Calculated properties

[r2SCAN] GdPd3 [Pm-3m]: D_calc = 11.36 g/cm^3, energy relative to competing phases = -159 meV per atom, cohesive energy per atom = 4.93 eV/atom, DOS at the Fermi level = 0.26 per eV per atom